| Formula | Symmetry | Functional | Calculated energy band gap [eV] |
|---|---|---|---|
| CaHBr (calcium hydride bromide) | P4/nmm | r2SCAN+rVV10 | 4.43 |
| Rb3Nb2V3O14 | P31m | DFT-HSE06 | 3.70 |
| KTlTe3 | C2/c | DFT-HSE06 | 1.21 |
| Cs2SnI6 | Fm-3m | DFT-HSE06 | 0.96 |